DFT results

DFT-PBEsol run on Mn3Pt [Pm-3m] (remark: not the ground state) finished: magnetic moment per atom = 0.4 μB/atom
DFT-r2SCAN run on lithium vanadium oxide Li6V2O7 [C2/m, no. 12] finished: magnetic moment per atom = 0.0 μB/atom